Computed values

DFT (r2SCAN) gives a (100) slab of Mg2CoRh5B2 (magnesium cobalt rhodium boride) [P4/mbm] (terminated by Rh over Mg) a Rh surface-atom displacement along the outward normal, referenced to the slab center of -0.14 Å. DFT (r2SCAN) predicts that the (100) surface of C15 LaMg2 [Fd-3m] (ending in half a plane of Mg over La) has a Mg surface-atom displacement along the outward normal, referenced to the slab center of -0.20 Å. DFT (r2SCAN) gives the (001) surface of YPtGe [Pnma] (ending in PtGe over Y) a Ge surface-atom displacement along the outward normal, referenced to the slab center of 0.02 Å and a Pt surface-atom displacement along the outward normal, referenced to the slab center of -0.30 Å. DFT (r2SCAN) predicts that a (010) slab of Fe3Al2Si4 (iron aluminum silicide) [Cmcm] (terminated by Si over 2 Al) has a Si surface-atom displacement along the outward normal, referenced to the slab center of -0.05 Å.